Simulation summary

At the GGA-PBE level, tetragonal Cu1 Pt1 [No. 129] (m/n superlattice, m = 2, n = 2) shows a ħω_p (directional average) of 6.439 eV, a basal-plane Drude plasma energy ħω_p of 7.067 eV, a c-axis Drude plasma frequency of 4.951 eV, a ρ0λ averaged over transport directions of 7.753 10⁻¹⁶ Ω m², a ρ0λ within the basal plane of 6.381 10⁻¹⁶ Ω m² and a bulk resistivity × MFP, c direction of 13.60 10⁻¹⁶ Ω m². According to GGA-PBEsol, rhombohedral C1 F1 La1 Y1 [No. 166] (m/n superlattice, m = 2, n = 2) has a density of 6.208 g/cm3, a mean nearest-neighbour (NN) spacing of 2.498 Å, a cell parameter a of 3.597 Å, a lattice parameter c of 37.07 Å, a mean interatomic distance between lanthanum and its 6 nearest neighbouring atoms of 2.709 Å and a mean interatomic distance between yttrium and its 6 nearest neighbouring atoms of 2.484 Å. According to revPBE+D3(BJ)+SOC, a 2D slab of As1 Cd2 I1 (2L, θ = 180°, I-over-hollow registry) (remark: doubtful) has an E_vac − E_CBM of 3.89 eV. At the LDA level, fluorite-type BaCl₂ shows a GH of 13.56 GPa, an aggregate Young's modulus Y (VRH) of 36.58 GPa, a C11 of 63.21 GPa, a C12 of 29.08 GPa, a C44 of 11.61 GPa and a Poisson's ratio from the Hill-averaged bulk and shear moduli of 0.349. As measured, WSe2 (P63/mmc) has a bulk modulus of 72 GPa. According to GFN1-xTB (tight binding), 2H-WSe₂ [No. 194] has a B0 of 55 GPa. In the lab, Rb0.5K0.5Cl (alloy, rock salt, Fm-3m) shows a shear modulus of 8.34 GPa (300 K, Hill average from single-crystal constants, resonance), a Poisson's ratio of 0.288 (300 K, Hill average from single-crystal constants, resonance), a longitudinal speed of sound of 3.393 km/s (300 K, Hill average from single-crystal constants, resonance), a transverse speed of sound of 1.851 km/s (300 K, Hill average from single-crystal constants, resonance) and a Debye temperature of 191 K (300 K, from elastic constants, Hill average from single-crystal constants, resonance). According to r2SCAN+D3(BJ), tetragonal ordered Rb₀.₅K₀.₅Cl [No. 123] (m/n superlattice, m = 1, n = 1) has a GH of 13.85 GPa, an aggregate Young's modulus Y (VRH) of 34.84 GPa, a Poisson's ratio from the Hill-averaged bulk and shear moduli of 0.258, a polycrystalline longitudinal sound velocity of 3.812 km s⁻¹, a transverse wave speed cT in a polycrystalline solid of 2.178 km s⁻¹ and a Debye temperature from elastic constants of 237.9 K. At the GGA-PBEsol level, monoclinic Cd1 Pb3 Se2 Te2 [No. 8] (m/n superlattice, m = 1, n = 1) shows an atomic volume of 29.2 Å³ per atom. At the PET-MAD-S 1.6 (machine-learned potential) level, tetragonal ordered CsSn₀.₅Ge₀.₅Br₃ [No. 123] (m/n superlattice, m = 1, n = 1) shows a GH of 11.48 GPa, an aggregate Young's modulus Y (VRH) of 29.37 GPa, a Poisson's ratio from the Hill-averaged bulk and shear moduli of 0.280, a polycrystalline longitudinal sound velocity of 2.982 km s⁻¹, a transverse wave speed cT in a polycrystalline solid of 1.649 km s⁻¹ and a Debye temperature from elastic constants of 164.4 K.